Calculated properties

Li₂CaTiO₄ (I-42m, No. 121) by HSE → calculated VBM–CBM gap 6.25 eV
CaZn₂N₂ (P-3m1, No. 164) by r²SCAN → net magnetization 0.00 μB/atom
Na₇Sr₈Mn₈CuH₄₈ (100) (Imm2, No. 44) by r²SCAN → ionization energy 3.02 eV
Ba₃Sb₂S₇ (P1, No. 1) by r2SCAN+rVV10 → formation enthalpy -1.36 eV/atom
BiSbTe₃ (R3m, No. 160) by r2SCAN+rVV10 → vacuum-level shift from one side of a freestanding layer to the other 0.07 eV
WRu₃In₂ (Cmmm, No. 65) by r²SCAN → G 94 GPa, Young's modulus E 246 GPa
Nd₂Rh₄In₃ (011) (Cmce, No. 64) by r²SCAN → surface formation energy 1.39 J m⁻²
bismuth indate (Pna2₁, No. 33) by a search for surface states (r2SCAN) (remark: may differ on a face or cut of like energy; a learned potential puts a cut that couldn't be used 0.13 J/m² lower) → calculated energy depth to which empty surface states extend into the bandgap 0.44 eV, calculated in-gap extent of occupied surface states above the bulk VBM 0.02 eV, calculated energy range of the band gap covered by surface states 0.46 eV
Hf₂CuSi₄ (061) (Cmcm, No. 63) by GGA-PBEsol → surface formation energy 1.88 J m⁻²
In₃PS₃ (P3m1, No. 156) by r2SCAN+rVV10 → net magnetization 0.00 μB/atom
Y₅Si₄ (Pnma, No. 62) by r²SCAN (remark: the magnetic order is undecided) → largest atomic magnetic moment 0.26 μB, Js 0.13 T, magnitude of the spin polarization at the Fermi level 8 %, energy by which FM order is favored over the best competing order 2 meV per magnetic atom
Ta₄ZnB (P4/mcc, No. 124) by GGA-PBEsol → atomic volume 14.8 A^3/atom
A15 Nb₃Os, face: (1 0 0) by r²SCAN → surface energy of the most stable (100) termination 2.77 J m⁻², WF of the (100) termination with the lowest surface energy 3.76 eV
Sc2Zr3N4 (P-3m1), neutral N vacancy, N-rich by r²SCAN → defect formation enthalpy ΔHf 4.29 eV
silicon monotelluride (P-3m1, No. 164) by r2SCAN+rVV10 → atomic volume 25.8 A^3/atom
Hf₈C₄N₃ (C2/m, No. 12) by r²SCAN → formation enthalpy -1.42 eV/atom
K₃Er₄Cu₅Te₁₀ (Pmn2₁, No. 31) by r2SCAN+rVV10 (remark: 4f moments left out) → net magnetization 0.00 μB/atom
La₃Cu₄Ga₄ (Immm, No. 71) by r²SCAN → atomic volume 20.7 A^3/atom
MgCoSi₂ (041) (Cmcm, No. 63), no spin by r²SCAN → vacuum work function 4.21 eV
CoRu (Pmma) by r²SCAN → K0 249 GPa
CuSbSe (Pnma) by the study of doping limits (r2SCAN+rVV10, against HSE06's band edges) → p-type pinning level E_pin − E_VBM -0.86 eV, n-type doping limit below the conduction band minimum 0.08 eV, min(n-type doping limit below CBM, p-type doping limit above VBM) -0.86 eV
RbAg3Al2 (P6/mmm) by r²SCAN → G 22 GPa, Young's modulus E 58 GPa
InGaGeS (I2₁2₁2₁, No. 24) by the study of doping limits (r2SCAN, against HSE06's band edges) → p-type pinning level E_pin − E_VBM 0.26 eV, n-type doping limit below the conduction band minimum -0.36 eV
Sc11Mg9Ni4 (Cmmm) by r2SCAN+rVV10 → K0 61 GPa